Computed values

1. Ni3Pt3CoMn (space group P-4m2): GGA-PBEsol formation energy per atom -0.15 eV atom⁻¹
2. GeSiS4 (space group P-4m2): r2SCAN+rVV10 C13 11.70 GPa, C33 29.29 GPa, C44 12.46 GPa, Voigt-Reuss-Hill Poisson ratio ν_VRH 0.255
3. Ge2ScGaTe5 (space group P3m1): DFT-LDA N(EF) 0.439 states/eV per atom
4. LuLaF6 (space group P2/m): GGA-PBEsol (remark: doubtful) calculated minimum vertical band gap 6.530 eV
5. Mo3S4Se2, sheet: r2SCAN meta-GGA (remark: doubtful) E_vac − E_CBM 4.48 eV
6. Pd2Ni2Si3Ge (space group Pm): PET-OMat-S (machine-learned potential) bulk modulus K 142 GPa
7. Ag3Ni (space group Pm-3m): SevenNet-0 (machine-learned potential) longitudinal sound velocity vl (polycrystalline) 3.505 km s⁻¹, polycrystalline shear wave velocity 1.517 km s⁻¹, θD from elastic constants 201.6 K
8. In2SeS, two-dimensional crystal, both in-plane lattice constants changed by -1%: SevenNet-0 (machine-learned potential) E(ε) − E(0) 1.559 meV atom⁻¹, average in-plane stress σ2D (+ tensile, − compressive) -0.746 N/m